Computed values

a free-standing (111) film of 5 cation layers cut from cubic (Fm-3m) ZrO2, at -1.5% biaxial strain, bare, held to its symmetry by one-shot HSE06 on r2SCAN+rVV10 orbitals and geometries (remark: not checked against measurements; keeps its phase only while its symmetry is held; the k-mesh can miss a band edge) -> χ (bulk CBM, two-surface average) 2.92 eV
unsupported (-101) nanosheet comprising 8 cationic layers of m-Hf₀.₅Zr₀.₅O₂ (P21/c), alternating Hf and Zr planes, 3 O adsorbed as peroxide on each surface per 35 Å² cell by one-shot HSE06 on r2SCAN+rVV10 orbitals and geometries (remark: not checked against measurements; the k-mesh can miss a band edge) -> χ (bulk CBM, two-surface average) 3.75 eV